DFT results

[VASP (PBE)] B in Si(001) at +3% strain under As at Δμ = −0.41 eV: potential at the clearing threshold = -0.829 eV, separation from the nearest phase boundary = 0.35 eV, E_segr = -0.122 eV